Simulation summary

With r²SCAN, we obtain for GdRh2BeSi (space group I4mm) a D_calc of 8.45 g/cm3, an E_hull (compound itself excluded from the hull) of 0 meV atom⁻¹, an E_coh per atom of 5.59 eV atom⁻¹ and a Fermi-level density of states of 0.47 per eV per atom.